{"formula": "hydroxylated (-111) surface of monoclinic HfO2 with 2.3 terminal and 2.3 bridging OH groups per nm²", "case": "surface Hf atom (bonded to 6 O, and to F of the adsorbate; 1.6 Å below the adsorbate-free surface's top heavy atom; one of 2 alike) beside intact adsorbed ClF3, 0.76 nm⁻² coverage", "xc": "HSE06 ΔSCF on r2SCAN+rVV10 geometries", "remark": "its lab check passed, but had no case like this; partly dissociated, with a bond stretched by over 18%; its calibration, in a metal, may not carry over; at best metastable, as a reacted form is lower; less sure for a transition metal in a compound", "Hf 4f7/2 core-level binding energy (CLBE, from the surface's pre-adsorption vacuum level, aligned to one measured peak) [eV]": 21.55}